Simulation summary

DFT-r2SCAN predicts that the (111) surface of Cs2CeI6 (Fm-3m) (13.6 Å film) has an electron affinity (EA) of 5.05 eV.

DFT (LDA) gives a 2D form of TiMo<sub>2</sub>S<sub>6</sub> (Cm) (number of layers: 1) an electron affinity (EA) of 6.20 eV.

DFT-HSE06 predicts that a (11-20) slab of ZnAlAsS (R3m) (film thickness 3.9 Å) has an electron affinity (EA) of 2.94 eV.

DFT-HSE06 gives a (0 1 0) slab of Rb<sub>2</sub>Cu<sub>2</sub>HfTe<sub>4</sub> (C2/m) (film thickness 8.3 Å) an electron affinity (EA) of 2.52 eV.

DFT-r2SCAN gives a (1 0 0) slab of Ba<sub>2</sub>MgS<sub>2</sub>I<sub>2</sub> (I4/mmm) (film thickness 9.9 Å) an electron affinity (EA) of 2.16 eV.

SG4 gives a (1 0 0) slab of β-potassium tetrahydridoborate (film thickness 9.3 Å) an electron affinity (EA) of 0.96 eV.

DFT-HSE06 predicts that a neutral C-on-N antisite in a sheet of NiCuC4N4 (20-atom cell) has an electron affinity (EA) of 5.50 eV.

Measurements on ZnS (phase not stated) find an electron affinity of 3.9 eV (300 K). DFT (LDA) gives the (11-20) surface of 15R-ZnS (R3m) (5.7 Å film) an electron affinity (EA) of 3.66 eV.

DFT (LDA) predicts that a 2D form of ScSb<sub>3</sub>Se<sub>4</sub>Te<sub>2</sub> (Cm) (2 monolayers) (remark: doubtful) has an electron affinity (EA) of 5.80 eV.

Experimentally, HfO2 (phase not stated) has an electron affinity of 2.5 eV. HISS+SOC predicts that a (0 1 0) slab of cotunnite hafnium(IV) oxide (Pnma) (film thickness 6.6 Å) has an electron affinity (EA) of 2.29 eV.

DFT-HSE06 gives a (11-20) slab of BaScIrO<sub>6</sub> (P312) (film thickness 10.6 Å) an electron affinity (EA) of 4.42 eV.

DFT (LDA) predicts that a (11-20) slab of MgCd<sub>3</sub>S<sub>3</sub>Se (P3m1) (film thickness 4.1 Å) has an electron affinity (EA) of 3.86 eV.

DFT-r2SCAN predicts that a (0 0 1) slab of NaCuZrTe<sub>3</sub> (Pnma) (film thickness 16.3 Å) has an electron affinity (EA) of 4.37 eV.

DFT-PBEsol predicts that a (1 0 0) slab of beta-NaFeO2-type magnesium tin nitride (film thickness 14.8 Å) has an electron affinity (EA) of 4.49 eV.

vdW-DF3-opt2 predicts that a 2D form of Sn<sub>2</sub>PtSe<sub>6</sub> (R-3) (number of layers: 1) has an electron affinity (EA) of 4.92 eV.

HISS gives a (11-20) slab of InAlAsSb (R3m) (film thickness 8.6 Å) an electron affinity (EA) of 3.81 eV.